Simulation summary

We ran HISS+SOC on Ti2RhPtCu2Al2 in P-4m2 and found that its density of states within about 0.4 eV of the Fermi level is 0.411 states/eV per atom. When Sb substituting for Pd in PdNiGe in P4/nmm (1 in 8) is calculated with PBEsol, the density of states within about 0.4 eV of the Fermi level is 0.401 states/eV per atom. When Pd5Au2Ag in Pbam is calculated with optB88-vdW, the density of states within about 0.4 eV of the Fermi level is 1.115 states/eV per atom. When Si(C) (site 5 of 5) in TaNb9C5 in P3m1 (Si doping level: 6.67%) is calculated with r2SCAN, the density of states within about 0.4 eV of the Fermi level is 0.426 states/eV per atom.